Calculated properties

At the BLYP+D3(BJ) level, a (100)-oriented film of KAuBr3 (roughly 11 angstroms thick, using the ordered phase's crystallographic axes) shows an EA of 4.82 eV.
At the r2SCAN level, the (101) surface of LaZnPO [P4/nmm] (3.6 Å film) shows an EA of 1.96 eV.
At the PBEsol level, Li2PbF6(11-20) surface [#162] (10.1 Å slab) shows an EA of 7.16 eV.
At the SCAN level, Pb2SeTe(100) surface [#141] (15.7 Å slab) shows an EA of 3.86 eV.